At the r2SCAN level, Ca2Mg(PO4)2 in P2_1/c, #14 shows a rigidity modulus of 43 GPa and a tensile modulus of 108 GPa.
At the r2SCAN level, B2 RuAl in Pm-3m, #221 shows a density of 8.03 g/cm^3, an E_hull (compound itself excluded from the hull) of -74 meV/atom, an energy of cohesion of 5.66 eV/atom and a DOS(EF) of 0.77 per eV per atom. When RuAl (Pm-3m) is measured, the density is 7.95 g/cm³ (B2).
At the DD-RSH-CAM level, double perovskite Sr2SmSbO6 (remark: 4f levels left out) shows a theoretical smallest vertical gap relative to the band gap Eg, both from DD-RSH-CAM of 0.14 eV.
At the r2SCAN level, the (100) surface of Sc5Sn in Cmcm shows a surface formation energy of 1.24 J/m2.
According to an optimally tuned hybrid (PBE-based, with a spin-orbit correction), SnNb2O6 in C2/c, #15 has a theoretical Eg,dir − Eg,fund (OT hybrid functional) of 0.14 eV.
According to HSE06, NdH2Br in R-3m, #166 (remark: 4f levels left out) has a theoretical Eg (direct) of 2.70 eV and a theoretical band gap with SOC of 2.48 eV.
At the PBEsol against the same structure relaxed again level, δ-HfN (compare: structure) shows a PBEsol energy above the lower-energy polymorph reported for this attempt of 19 meV/atom.
At the vdW-DF-cx level, Bi4GeS7 in C2/m, #12 shows an E_f of -0.38 eV/atom.
According to r2SCAN, a neutral vacancy on the N sublattice (V(N)) in CdHfN2 in P3m1, #156 has a change in total supercell magnetisation on introducing a vacancy of 0.00 Bohr magnetons.
According to r2SCAN, Fe3Co5 in P4/mmm, #123 has a maximum local magnetic moment of 3.06 Bohr magnetons, a saturation magnetic polarisation Js of 2.32 T, a Fermi-level spin polarization magnitude of 54 % and a min(E_non-FM) − EFM of 203 meV per magnetic atom.
According to r2SCAN, V5SiB2 T2 phase has a rigidity modulus of 187 GPa and a tensile modulus of 445 GPa.
According to r2SCAN, NiAsSe in P2_13, #198 has a density of 7.08 g/cm^3, an E_hull (compound itself excluded from the hull) of -12 meV/atom, an energy of cohesion of 3.66 eV/atom and a DOS(EF) of 0.52 per eV per atom. As measured, NiAsSe (jolliffeite, Pa-3) has a density of 7.1 g/cm³ (calculated from X-ray cell).